DFT results

CuPt3Al8 (Pm-3m, #221)
functional: DFT (r2SCAN)
calculated density: 7.107 g/cm3
average nearest-neighbour interatomic distance: 2.525 Å
lattice constant a: 5.868 Å
average distance from the Cu site to its 8 nearest neighbors: 2.518 Å

Ti4BC3 (Cm, #8)
functional: DFT (r2SCAN)
calculated density: 5.052 g/cm3
average nearest-neighbour interatomic distance: 1.998 Å
lattice constant a: 6.199 Å
lattice constant b: 6.146 Å
unit cell dimension c: 4.388 Å
cell angle beta (conventional cell): 110.4 °

Zr2RuIn (P4/mmm, #123)
functional: DFT (r2SCAN)
calculated density: 8.300 g/cm3
average nearest-neighbour interatomic distance: 2.892 Å
lattice constant a: 3.173 Å
unit cell dimension c: 7.914 Å
average distance from the In site to its 8 nearest neighbors: 3.188 Å

Ta2PdSb3 (P-4m2, #115)
functional: DFT (r2SCAN)
calculated density: 11.34 g/cm3
average nearest-neighbour interatomic distance: 2.829 Å
lattice constant a: 3.830 Å
unit cell dimension c: 8.326 Å
average distance from the Ta site to its 9 nearest neighbors: 2.903 Å

CuCo3Pt2 (P2/m)
functional: DFT-PBEsol
calculated density: 14.14 g/cm3
average nearest-neighbour interatomic distance: 2.514 Å
lattice constant a: 4.476 Å
lattice constant b: 2.621 Å
unit cell dimension c: 6.310 Å
cell angle beta (conventional cell): 90.30 °

NbWSi (Fmmm, #69)
functional: DFT (r2SCAN)
calculated density: 11.06 g/cm3
average nearest-neighbour interatomic distance: 2.564 Å
lattice constant a: 5.020 Å
lattice constant b: 8.467 Å
unit cell dimension c: 8.618 Å
average distance from the Nb site to its 15 nearest neighbors: 2.968 Å

InGa3NP2As (Pmm2, #25)
functional: DFT (r2SCAN)
calculated density: 5.058 g/cm3
average nearest-neighbour interatomic distance: 2.192 Å
lattice constant a: 3.827 Å
lattice constant b: 7.589 Å
unit cell dimension c: 5.367 Å
mean shortest distance from In to any other atom: 2.246 Å

LuZnGa5 (P4/mmm, #123)
functional: DFT (r2SCAN)
calculated density: 7.640 g/cm3
average nearest-neighbour interatomic distance: 2.687 Å
lattice constant a: 4.398 Å
unit cell dimension c: 6.618 Å
average distance from the Lu site to its 14 nearest neighbors: 3.040 Å

Ga2AsBi (R3m, #160)
functional: DFT (r2SCAN)
calculated density: 6.449 g/cm3
average nearest-neighbour interatomic distance: 2.534 Å
lattice constant a: 4.249 Å
unit cell dimension c: 20.92 Å
average distance from the Bi site to its 4 nearest neighbors: 2.685 Å

Nb3Ru2Mo4 (P-3m1, #164)
functional: DFT (r2SCAN)
calculated density: 10.06 g/cm3
average nearest-neighbour interatomic distance: 2.717 Å
lattice constant a: 4.485 Å
unit cell dimension c: 8.189 Å
average distance from the Ru site to its 14 nearest neighbors: 2.921 Å

Ti3TaNb2W3Al3 (Cmm2, #35)
functional: DFT (r2SCAN)
calculated density: 9.613 g/cm3
average nearest-neighbour interatomic distance: 2.754 Å
lattice constant a: 4.637 Å
lattice constant b: 13.91 Å
unit cell dimension c: 6.121 Å
average distance between Nb and its 14 nearest neighbours: 2.969 Å

Au2Al3 (P-3m1, #164)
functional: DFT (r2SCAN)
calculated density: 8.917 g/cm3
average nearest-neighbour interatomic distance: 2.581 Å
lattice constant a: 4.286 Å
unit cell dimension c: 5.559 Å
average distance from the Au site to its 11 nearest neighbors: 2.875 Å

WNi2 (P6/mmm, #191)
functional: DFT (r2SCAN)
calculated density: 13.77 g/cm3
average nearest-neighbour interatomic distance: 2.411 Å
lattice constant a: 4.063 Å
unit cell dimension c: 2.540 Å
average distance from the W site to its 14 nearest neighbors: 2.649 Å

In2Ge2Ga2Te3Se3 (Amm2)
functional: DFT-PBEsol
calculated density: 6.370 g/cm3
average nearest-neighbour interatomic distance: 2.775 Å
lattice constant a: 5.777 Å
lattice constant b: 5.764 Å
unit cell dimension c: 17.75 Å
average distance between Te and its 5 nearest neighbours: 2.904 Å

ZrWS2Te2 (P3m1)
functional: r2SCAN+rVV10
calculated density: 6.878 g/cm3
average nearest-neighbour interatomic distance: 2.602 Å
lattice constant a: 3.534 Å
unit cell dimension c: 13.27 Å
average distance from the Zr site to its 3 nearest neighbors: 2.510 Å

BaLaCoS4 (I4mm, #107)
functional: DFT (r2SCAN)
calculated density: 4.818 g/cm3
average nearest-neighbour interatomic distance: 2.512 Å
lattice constant a: 4.405 Å
unit cell dimension c: 16.46 Å
avg. 1NN shell distance (S site): 2.325 Å

CaAuZn2 (R3m)
functional: DFT (r2SCAN)
calculated density: 7.171 g/cm3
average nearest-neighbour interatomic distance: 2.693 Å
lattice constant a: 4.424 Å
unit cell dimension c: 15.07 Å
average distance from the Au site to its 10 nearest neighbors: 2.868 Å

EuMoCoP2 (I-4m2, #119)
functional: DFT-PBEsol
calculated density: 7.620 g/cm3
average nearest-neighbour interatomic distance: 2.470 Å
lattice constant a: 3.956 Å
unit cell dimension c: 10.27 Å
average distance from the Mo site to its 4 nearest neighbors: 2.308 Å

Ir2RhAl3 (Cmmm, #65)
functional: DFT (r2SCAN)
calculated density: 11.79 g/cm3
average nearest-neighbour interatomic distance: 2.582 Å
lattice constant a: 4.225 Å
lattice constant b: 12.68 Å
unit cell dimension c: 2.988 Å
average distance from the Ir site to its 8 nearest neighbors: 2.590 Å

MgZnAsI (R-3m, #166)
functional: HSE06+D3
calculated density: 4.899 g/cm3
average nearest-neighbour interatomic distance: 2.688 Å
lattice constant a: 4.073 Å
unit cell dimension c: 41.28 Å
average distance from the Mg site to its 6 nearest neighbors: 2.861 Å

CrMo2Co6Zn3 (Cmmm, #65)
functional: DFT (r2SCAN)
calculated density: 9.385 g/cm3
average nearest-neighbour interatomic distance: 2.481 Å
lattice constant a: 3.735 Å
lattice constant b: 11.22 Å
unit cell dimension c: 6.699 Å
average distance from the Co site to its 12 nearest neighbors: 2.555 Å

VPt2 (I4/mmm)
functional: DFT (r2SCAN)
calculated density: 16.57 g/cm3
average nearest-neighbour interatomic distance: 2.647 Å
lattice constant a: 3.260 Å
unit cell dimension c: 8.322 Å
average distance from the V site to its 10 nearest neighbors: 2.693 Å

AlAsO4 (I41md)
functional: DFT (r2SCAN)
calculated density: 5.124 g/cm3
average nearest-neighbour interatomic distance: 1.818 Å
lattice constant a: 6.162 Å
unit cell dimension c: 5.665 Å
shortest Al nearest-neighbor distance: 1.864 Å
lab value: AlAsO4 (trigonal, P3121): density = 3.359 g/cm³

Mo4ZnGeC2 (P-6m2, #187)
functional: DFT (r2SCAN)
calculated density: 8.565 g/cm3
average nearest-neighbour interatomic distance: 2.264 Å
lattice constant a: 3.086 Å
unit cell dimension c: 12.83 Å
average distance from the Mo site to its 3 nearest neighbors: 2.118 Å